Calculated properties

PBEsol predicts that the (11-20) surface of ZrTi2C [P63/mmc] (6.1 Å film) has an electron work function of 3.28 eV. SevenNet-l3i5 (machine-learned potential) predicts that Sr₂CaMgC₄O₁₂ [Pm, no. 6] has a bulk modulus B of 67 GPa. PBE predicts that Ti5CN4 [I4/m] has a density of states within about 0.4 eV of the Fermi energy of 0.387 states/eV per atom. PBEsol predicts that the (111) surface of PtAg3 [Pm-3m] (4.6 Å film) has an E_surf of 1.25 J m⁻².